Calculated properties

silicon dangling bond with two Si neighbors and one O neighbor, near the interface of a HfO₂/SiO₂ bilayer on Si(001), 0.5 Å from the bottom SiO₂/Si(001) interface (interface 4), on the Si side / HSE06 (remark: one site in one model) / total spin magnetization in charge state +1: 0.00 μ_B / closest-neighbor bond length of the Si atom, to O, charge state +1: 1.595 angstrom / net atomic charge on the Si atom from IAO population analysis, charge state +1: 0.85 e
wurtzite ZnO alloyed with Ca at 16.7% of the cation sites, cell and ions relaxed to zero stress, single Zn₄₀Ca₈O₄₈ SQS cell / GGA-PBEsol (remark: not checked against measurements) / open-circuit longitudinal sound velocity along the c axis: 5.96 km/s
the reaction SiBrI3* → SiI3* + Br* on Si-terminated NbSi2(10-12) / r²SCAN+rVV10//rev-vdW-DF2 (remark: not checked against measurements) / ΔE of reaction with adsorbates at infinite separation: -1.59 eV
H-precovered Ru(0001) (7.5 H per nm²) with adsorbed Ru(CO)₅, in-plane cell area 1.59 nm² / rev-vdW-DF2 (remark: a ligand is bound by another atom than usual; it may split as it lands) / minimum Ru-Ru bond length between adsorbate and surface: 2.63 angstrom / shortest adsorbate-to-substrate C–Ru bond distance: 2.02 angstrom / shortest adsorbate-to-substrate O–Ru bond distance: 2.23 angstrom / intra-adsorbate Ru–O bond length: 2.34 angstrom / max. C-O bond length (adsorbate): 1.25 angstrom / max. Ru-C bond length (adsorbate): 2.33 angstrom
5-coordinated surface site of ScF₃ (100), reaction Sc(acac)2* + F* → Sc vacancy + ScF(acac)2(g) at a top Sc atom (originally bonded to 5 F), surface area of 1.62 nm² per cell / ωB97M-V//r²SCAN+rVV10 (remark: not checked against measurements; a state may be metastable; crowded by its periodic images; the vacancy's form may be peculiar to r2SCAN+rVV10) / E_des(etch product): 4.86 eV
O-deficient site (V_O) with added N close to the a-Al₂O₃/a-In₃GaZn₂O₈ interface, 0.6 Å from interface 2 on the amorphous In₃GaZn₂O₈ side / r²SCAN (remark: one site in one model; a metastable level in HSE06; the glass itself may hold the carrier; includes a wider rearrangement of the stack; the same calculation in HSE06 missed its lab check) / E_t − E_v (+3/+2), a-In₃GaZn₂O₈: 0.73 eV / E_t − E_v (+2/+1), a-In₃GaZn₂O₈: 0.47 eV
reaction RuF(CO)⁺(g) → RuF(g) + CO⁺(g) / ωB97M-V//ωB97X-D3(BJ) (remark: not checked against measurements; a ground state's spin is unsure) / dissociation energy at 0 K: 7.31 eV
hydrogen interstitial (H_i) in amorphous Ga-Zn oxide with Ga:Zn = 5:1, average of 4 sites where the hydroxyl oxygen has 1 Ga and 1 Zn neighbors / HSE06 (remark: a learned potential made the glass; not checked against measurements) / minimum single-hop proton migration barrier to another O, q = +1: 0.66 eV